First-principles data

Calculations on Zr2Al in I4/mcm, #140 with RPBE + Boltzmann transport (remark: the same calculation in r2SCAN missed its lab check; the mean free path is too short for Boltzmann transport to be reliable) yield a ρa(295 K), phonon-limited of 60.4 μΩ-cm, an electron-phonon resistivity at 295 K along [001] of 35.9 μΩ-cm and an average electrical resistivity over crystal directions at 295 K, phonon scattering only of 49.2 μΩ-cm.
Calculations on gaseous SbH2F⁺ (doublet, rearranged, cation of: fluorodihydridoantimony) with ωB97X-D3(BJ) yield a net Hirshfeld charge on the Sb atom of 0.96 e, a Hirshfeld charge on each H atom of 0.10 e, a net Hirshfeld charge on the F atom of -0.16 e, a Hirshfeld atomic spin population of antimony of 0.90, a Hirshfeld spin population on each H atom of 0.01 and a Hirshfeld atomic spin population of fluorine of 0.07.
Calculations on an O vacancy (charge +2) in amorphous InGaO_x (In/Ga = 3/1) with r²SCAN (remark: not checked against measurements; a learned potential made the glass; without the cell's charged background, about 0.2 eV higher per unit of positive charge; with the core hole its sign may differ; some sites include a lasting rearrangement of the glass) yield an initial-state O 1s core-electron binding energy shift (ΔCEBE) from the same atoms in the defect-free host, averaged over O within 4 Å of the defect, mean of 16 sites sampled of 0.16 eV, an initial-state O 1s binding energy shift (averaged over O atoms within 4 Å of the defect, relative to the same atoms in the defect-free structure, minimum of 16 sites) of -0.11 eV and a ΔBE(O 1s) (initial state, with defect minus without for the same atoms, mean over O at r ≤ 4 Å from the defect, max over 16 sites) of 0.33 eV.
Calculations on beta-TiCu4 (r2SCAN structure, axes b < a < c) with LAK yield a G/A (ballistic) across (001) of 0.399 ×10¹⁵ S/m², a G/A (ballistic) across (100) of 0.436 ×10¹⁵ S/m², a G/A (ballistic) across (010) of 0.574 ×10¹⁵ S/m², a G/A (ballistic) across (110) of 0.521 ×10¹⁵ S/m², a G/A (ballistic) across (101) of 0.428 ×10¹⁵ S/m² and a G/A (ballistic) across (011) of 0.551 ×10¹⁵ S/m².
Calculations on an In atom (neighbours O at 2.15, 2.18, 2.19, 2.26 and 2.43 Å; H at 1.77 Å; nearest metal Zn at 3.10 Å; 1.77 Å from the defect) at interstitial H (charge -1; as H on metal; nearest metals In at 1.8 Å, Ga at 2.4 Å, Zn at 2.6 Å, Zn at 2.7 Å and Ga at 3.3 Å) in a-In–Ga–Zn–O with cation ratio In:Ga:Zn = 1:1:4 with r²SCAN (remark: not checked against measurements; a learned potential made the glass; usually not the lowest form at this charge; without the cell's charged background, about 0.2 eV higher per unit of positive charge; with the core hole its sign may differ) yield an initial-state indium 1s core-electron binding energy minus its mean value in the film without defects of -0.09 eV and an In 1s binding energy shift without final-state effects, relative to the same atom in the absence of the defect of -0.40 eV.
With PBEsol + non-self-consistent spin-orbit coupling on rescaled r²SCAN geometries, we obtain for an isolated 1.12 nm thick (110) slab of W in Im-3m, #229 (5 atomic layers, 300 K, current along [001]) (remark: not checked against measurements) a width-normalized ballistic conductance of 16.2 G₀/nm, a ballistic conductance per unit area of 1.12 ×10¹⁵ S/m², a Sharvin conductance per unit area relative to the bulk value of 1.26 and a (σ/τ)/(σ/τ)_bulk at equal constant τ of 1.00.
With ωB97M-V//ωB97X-D3(BJ), we obtain for bond cleavage in isolated Cu(NH2)2⁻ giving Cu(NH2)⁻ + NH2 (remark: not checked against measurements; the double hybrid and the other functionals disagree) a dissociation energy D_0 of 3.75 eV.
With ωB97X-D3(BJ), we obtain for gaseous Ru(CO)3(NH3)⁻ (doublet, anion of: amminetricarbonylruthenium) a minimum Ru–C distance between central atom and ligand of 1.841 Å, a longest Ru(center)–C(ligand) distance of 1.873 Å, a ruthenium–nitrogen distance of 2.313 Å, a smallest ∠(C–Ru–C) of 94 degrees, a largest ∠C–Ru–C of 124 degrees and a smallest carbon–ruthenium–nitrogen angle of 100 degrees.